Calculations on the aqueous cleavage of the Si-O bond of Si(CH3)(OH)2-OSiH3 (a cluster model of a low-k organosilicate) by HF with H3O⁺ (3 further explicit waters, etchant at 1 mol/L, its parts already together, associative path) with r2SCAN-D4/SMD//B3LYP-D4 (remark: this method missed its lab check; the change with temperature is unreliable) yield a log₁₀(k_TST/s⁻¹) per bond (80 °C, [preassociated etchant] = 1 M) of 2.3. With r2SCAN-D4/SMD//B3LYP-D4, we obtain for the splitting of Si(OH)₂F-OSi(OH)₃ (SiO₂ model cluster) at the Si–O bond by H₂O₂ (its O–O bond remaining unbroken) under aqueous conditions (microsolvated by 3 extra waters, 1 mol/L etchant, associative route) (remark: this method missed its lab check; the change with temperature is unreliable) a lg(k/s⁻¹) per bond from Eyring theory at 80 °C and c(etchant) = 1 mol/L of 0.8. With PBE0-D3(BJ)/SMD//B3LYP-D4, we obtain for the reaction in water in which HO₂⁻ oxidizes the Ge–Si bond of Ge(OSiH₃)₂(SiH₃)-SiH₃ (a molecular model of SiGe underneath its native oxide) (with 3 extra water molecules treated explicitly, 1 mol L⁻¹ etchant, oxidation via a multistep mechanism) (remark: this method missed its lab check; the change with temperature is unreliable; ωB97M-V's barriers for Ge and SiGe are far above those from measured etch rates) a lg(k/s⁻¹) per bond from Eyring theory at 80 °C and c(etchant) = 1 mol/L of 7.2. Calculations on aqueous Si-O scission with HF as the etching species (Si(OSiH₃)F₂-OSiH₃ cluster for SiO₂) (microsolvated by 2 extra waters, 1 mol/L etchant, associative route) with PBE0-D3(BJ)/SMD//B3LYP-D4 (remark: this method missed its lab check; the change with temperature is unreliable; rough, as its top isn't a saddle) yield a lg(k/s⁻¹) per bond from Eyring theory at 80 °C and c(etchant) = 1 mol/L of 4.3.